When BiFeIrO6 [P-31c] is calculated with r²SCAN+U, the principal component of the electric field gradient at the iridium site is 15.7 ×10²¹ V/m², the electric field gradient asymmetry η at the iridium nucleus is 0.00, the absolute value of the nuclear quadrupole coupling constant of iridium is 311 MHz and the highest ν<sub>NQR</sub>(Ir) is 155 MHz.

When rhombohedral Mg<sub>4</sub>PtSi<sub>2</sub> [No. 166] is calculated with DFT-r2SCAN, the principal component of the electric field gradient at the platinum site is -38.4 ×10²¹ V/m² and the electric field gradient asymmetry η at the platinum nucleus is 0.00.

When CrAuS4 [P2/m] is calculated with DFT-r2SCAN, the principal component of the electric field gradient at the gold site is 20.1 ×10²¹ V/m², the electric field gradient asymmetry η at the gold nucleus is 0.50, the absolute value of the nuclear quadrupole coupling constant of gold is 265 MHz and the highest ν<sub>NQR</sub>(Au) is 138 MHz.

We ran DFT-r2SCAN on Ni8PtSi4B2 [I-42m] and found that its principal component of the electric field gradient at the platinum site is 7.70 ×10²¹ V/m² and its electric field gradient asymmetry η at the platinum nucleus is 0.00.

We ran DFT-r2SCAN on tetragonal Hf<sub>2</sub>Pt<sub>9</sub>Sb [No. 123] and found that its principal component of the electric field gradient at the hafnium site is -1.49 ×10²¹ V/m², its absolute value of the nuclear quadrupole coupling constant of hafnium is 121 MHz and its highest ν<sub>NQR</sub>(Hf) is 26.0 MHz.

We ran r²SCAN+rVV10 on monoclinic C<sub>16</sub>H<sub>10</sub>HgN<sub>4</sub>S<sub>4</sub> [No. 5] and found that its principal component of the electric field gradient at the mercury site is -68.0 ×10²¹ V/m², its electric field gradient asymmetry η at the mercury nucleus is 0.03, its absolute value of the nuclear quadrupole coupling constant of mercury is 637 MHz and its highest ν<sub>NQR</sub>(Hg) is 318 MHz.

We ran DFT-r2SCAN on tetragonal PrPt<sub>2</sub>B<sub>2</sub>C [No. 139] and found that its principal component of the electric field gradient at the carbon site is -2.61 ×10²¹ V/m².

When orthorhombic ScRuPtAl [No. 47] is calculated with DFT-r2SCAN, the principal component of the electric field gradient at the platinum site is 24.1 ×10²¹ V/m² and the electric field gradient asymmetry η at the platinum nucleus is 0.23.

We ran r²SCAN+rVV10 on hexagonal PtIn<sub>6</sub>Bi<sub>2</sub> [No. 189] and found that its principal component of the electric field gradient at the platinum site is 3.12 ×10²¹ V/m² and its electric field gradient asymmetry η at the platinum nucleus is 0.00.

When rhombohedral Ba<sub>2</sub>PtCuZn<sub>6</sub> [No. 166] is calculated with DFT-r2SCAN, the principal component of the electric field gradient at the platinum site is 5.86 ×10²¹ V/m² and the electric field gradient asymmetry η at the platinum nucleus is 0.00.

When IrAg3Cl6F2 [C2/m] is calculated with DFT-r2SCAN, the principal component of the electric field gradient at the iridium site is -2.88 ×10²¹ V/m², the electric field gradient asymmetry η at the iridium nucleus is 0.09, the absolute value of the nuclear quadrupole coupling constant of iridium is 56.8 MHz and the highest ν<sub>NQR</sub>(Ir) is 28.5 MHz.

When tetragonal Cs<sub>2</sub>AuHCl<sub>6</sub> [No. 139] is calculated with r²SCAN+rVV10, the principal component of the electric field gradient at the gold site is -1.48 ×10²¹ V/m² and the electric field gradient asymmetry η at the gold nucleus is 0.00.

We ran DFT-r2SCAN on tetragonal TaVMn<sub>2</sub>Ir<sub>2</sub>Al<sub>2</sub> [No. 115] and found that its principal component of the electric field gradient at the tantalum site is -1.02 ×10²¹ V/m², its absolute value of the nuclear quadrupole coupling constant of tantalum is 78.3 MHz and its highest ν<sub>NQR</sub>(Ta) is 16.8 MHz.

When trigonal IrAuSn<sub>2</sub> [No. 164] is calculated with DFT-r2SCAN, the principal component of the electric field gradient at the iridium site is -9.39 ×10²¹ V/m², the electric field gradient asymmetry η at the iridium nucleus is 0.00, the absolute value of the nuclear quadrupole coupling constant of iridium is 185 MHz, the highest ν<sub>NQR</sub>(Ir) is 92.7 MHz, the principal component of the electric field gradient at the gold site is -30.4 ×10²¹ V/m² and the electric field gradient asymmetry η at the gold nucleus is 0.00.

When tetragonal NpAu<sub>2</sub>Si<sub>2</sub> [No. 139] is calculated with DFT-r2SCAN, the principal component of the electric field gradient at the gold site is -13.5 ×10²¹ V/m², the electric field gradient asymmetry η at the gold nucleus is 0.09, the absolute value of the nuclear quadrupole coupling constant of gold is 179 MHz, the highest ν<sub>NQR</sub>(Au) is 89.7 MHz, the principal component of the electric field gradient at the silicon site is 0.84 ×10²¹ V/m² and the electric field gradient asymmetry η at the silicon nucleus is 0.08.

When monoclinic AuCr(SO<sub>4</sub>)<sub>2</sub> [No. 12] is calculated with r²SCAN+U, the principal component of the electric field gradient at the gold site is -24.0 ×10²¹ V/m², the electric field gradient asymmetry η at the gold nucleus is 0.11, the absolute value of the nuclear quadrupole coupling constant of gold is 317 MHz and the highest ν<sub>NQR</sub>(Au) is 159 MHz.